First-principles data

DFT-r2SCAN predicts that NaYC<sub>2</sub>O<sub>6</sub> (No. 188) has a density of 3.15 g/cc and a cohesive energy of 6.00 eV atom⁻¹. DFT-r2SCAN gives ordered Hf<sub>0.5</sub>Ti<sub>0.5</sub>N (No. 129) a G of 171 GPa and an elastic modulus of 422 GPa.